Calculations on a (100) slab of Rh<sub>4</sub>NiZn (~13 Å thick, indexed on the ordered crystal's axes, outermost Ni replaced by Co) with PBEsol yield a work function of 5.16 eV.

With HSE06, we obtain for a molybdenum dopant on a chromium site (Mo<sub>Cr</sub>) in LaCr<sub>2</sub>Si<sub>2</sub>C in P4/mmm (1-in-8 replacement) a DOS within ~0.4 eV of E<sub>F</sub> of 0.288 states/eV per atom, a spin polarisation near the Fermi level of 16.96 %, a total magnetization of the cell of 15.52 μB and a largest atomic spin magnetic moment of 2.283 μB.